Simulation summary

Compound; Space group; Functional; Highest long-lived on-site d-electron moment in the paramagnetic (PM) phase [Bohr magnetons]; Largest instantaneous d-electron local moment [Bohr magnetons]; Quasiparticle mass enhancement
V2CGa; R-3m; PBEsol+DMFT; 0.160; 1.802; 1.220